Computed values

According to DFT-HSE06, sodium lanthanum scandium telluride (Na₂LaScTe₄) (space group #10) has a volume of 32.0 Å³/atom. At the HSE06+D3 level, C₁₀H₄N₄S₄ (space group #14) (external pressure of 2 GPa) shows a longest distance from C to its first shell of neighbours of 1.436 Å and a change in volume of -12.10 %. According to PET-OMat-S (machine-learned potential), niobium gallium bismuth antimonide (Nb₄Ga₄BiSb₃) (space group #107) has a shear modulus (Hill average) of 58.65 GPa, a Young's modulus (Hill average) of 149.3 GPa, an elastic constant C11 of 233.5 GPa, an elastic constant C12 of 17.49 GPa, an elastic constant C13 of 74.81 GPa and an elastic constant C33 of 185.1 GPa. At the PBEsol+D3(BJ) level, C₄H₁₂F₄O₂Se₂Sn₂ (space group #2) (external pressure of 0.5 GPa) shows a hole mass (harmonic mean over directions) of 2.209 m_e. According to DFT-PBEsol, Y2GdScS6 (space group C2/m) has an energy of formation of -2.09 eV/atom. According to vdW-DF3-opt2, Rb₂GeBr₂I₂ (space group #139) ((001) plane strained biaxially by -2%) has a computed smallest direct gap of 1.216 eV. According to MACE-MPA-0 (machine-learned potential), sodium bismuth sulfide (NaBiS₂) (space group #141) (-0.5% axial strain in the [110] direction) has an energy relative to the unstrained cell of 0.131 meV/atom and a uniaxial stress, positive in tension of -0.349 GPa. According to DFT-HSE06, HfTaSeTe₃ (space group #6) ((001) plane strained biaxially by +2%) has a density of states within about 0.2 eV of the Fermi level of 0.361 states/eV per atom.